Q: What does ωB97M-V/SMD//B3LYP-D4 with no outer waters give for the aqueous half-reaction [MoO2Cl(OH)2]²⁻ + H2O + H⁺ + e⁻ ⇌ [MoCl(OH)5]²⁻ (remark: this method missed its lab check; the method's mean absolute error on like measurements is 0.49 V)?
A: The E° vs SHE is -0.20 V.